First-principles data

When the fifth transition state in the aqueous cleavage of the Si-N bond of Si(NH2)F2-NHSiH3 (a cluster model of silicon nitride) by HF2⁻ with NH4⁺ (3 further explicit waters, etchant at 1 mol/L, its parts already together, associative path; at this point: Si-N breaks) is calculated with ωB97M-V/SMD//B3LYP-D4, the Si-N WBO (bond to leaving group) is 0.04, the IAO-derived charge of the silicon center is 2.00 e and the leaving-nitrogen IAO charge is -1.03 e.
We ran ωB97M-V/SMD//B3LYP-D4 on the second TS of Si-N bond breaking in the Si₃N₄ model cluster Si(NHSiH3)(OH)2-NHSiH3 by HF together with HCl in aqueous solution (3 further explicit waters, etchant at 1 mol/L, its parts already together, associative path; at this point: Si-N breaks) and found that its Si-N WBO (bond to leaving group) is 0.14, its IAO-derived charge of the silicon center is 1.91 e and its leaving-nitrogen IAO charge is -1.00 e.
When the fourth transition state in the aqueous cleavage of the Si-N bond of Si(OSiH3)3-NHSiH3 (a cluster model of silicon oxynitride) by water (helped by NH3) (3 further explicit waters, etchant at 1 mol/L, associative path; at this point: Si-N breaks) is calculated with ωB97M-V/SMD//B3LYP-D4, the Si-N WBO (bond to leaving group) is 0.19, the IAO-derived charge of the silicon center is 1.87 e and the leaving-nitrogen IAO charge is -0.97 e.